Formula & Symmetry & Case & Method & Remark & Bulk elastic modulus [GPa] \\
\hline
Cr$_{3}$VS$_{6}$ & R$\bar{3}$, #148 & - & PBEsol & not the ground state & 79 \\
Ti3Rh2Pd & P4/mmm & - & PBEsol & - & 194 \\
SnCsCl$_{2}$Br & Cm, #8 & - & PBEsol & - & 14 \\
Au$_{4}$Sr$_{3}$BaSb$_{4}$ & C2/m, #12 & - & PET-OMat-S (machine-learned potential) & - & 46 \\
MoTi$_{3}$Ge$_{2}$ & P4/mmm, #123 & - & PBEsol & - & 149 \\
Ag$_{2}$Ni$_{3}$Y & P6/mmm, #191 & - & PBEsol & - & 139 \\
K2PbSnP2 & P3m1, trigonal & - & LDA & - & 32 \\
CuInSn & P42/mmc & - & PET-MAD-S 1.6 (machine-learned potential) & - & 62 \\
Zn$_{2}$CuMgSe$_{4}$ & I$\bar{4}$2m, #121 & - & PET-OMAD-S (machine-learned potential) & - & 60 \\
Sc2AlGaN4 & C2/m & - & HISS & - & 251 \\
AgIn2AsTe2 & I-4m2, tetragonal & - & PBEsol & - & 48 \\
In2AlGaP2Sb2 & Pm, monoclinic & - & PET-OMat-S (machine-learned potential) & - & 51 \\
Hf$_{2}$BaAs$_{2}$ & I4/mmm, #139 & - & PBEsol & - & 58 \\
Ta$_{3}$HfC$_{4}$ & Cmmm, #65 & - & HSE06 & - & 326 \\
AlPt$_{2}$Ti$_{2}$Sb & I$\bar{4}$2d, #122 & - & PET-OMat-S (machine-learned potential) & - & 137 \\
Ga$_{5}$IrTa & P4/mmm, #123 & - & PBEsol & - & 140 \\
Co3RhFe2Ga2 & Fmmm & - & MACE-MPA-0 (machine-learned potential) & - & 197 \\
SnCdSTe & Pmm2, #25 & - & PET-OMAD-S (machine-learned potential) & - & 33 \\
Cd$_{2}$SrC$_{3}$N$_{6}$ & C2/m, #12 & - & r2SCAN & - & 84 \\
CoTi$_{5}$ & P4/mmm, #123 & - & PET-OMat-S (machine-learned potential) & - & 116 \\
Sn$_{2}$Al$_{3}$CuY$_{3}$ & P$\bar{6}$2m, #189 & - & MACE-MPA-0 (machine-learned potential) & - & 70 \\
VTiN & P4/nmm, #129 & - & PET-OMat-S (machine-learned potential) & - & 212 \\
CaPdGa2Ge & I4mm & - & MACE-MPA-0 (machine-learned potential) & - & 58 \\
AlInO$_{3}$ & P6$_{3}$/mmc, #194 & - & PBEsol & - & 197 \\
AlGaB$_{2}$N$_{4}$ & R3m, #160 & - & PBEsol & - & 252 \\
ordered Mo$_{0.75}$W$_{0.25}$O$_{3}$ & P1, #1 & - & PET-OMat-S (machine-learned potential) & - & 41 \\
YTiB4 & Pmma & 2 + 2 superlattice & PET-OMat-S (machine-learned potential) & - & 183 \\
Cd$_{2}$Mg$_{2}$STe$_{3}$ & Pmm2, #25 & - & PBEsol & - & 42 \\
MnPd2PtO6 & Cmmm & - & MACE-MPA-0 (machine-learned potential) & doubtful: the cell is unstable against strain in DFT & 165 \\
GaIn$_{5}$As$_{2}$P$_{2}$Sb$_{2}$ & C2, #5 & - & MACE-MPA-0+D3(BJ) (machine-learned potential) & - & 58 \\
AgAl3As2Se2 & P-4m2 & - & PET-OMAD-S (machine-learned potential) & - & 64 \\
Si2Se3O & C2 & - & PET-MAD-S 1.6 (machine-learned potential) & - & 29 \\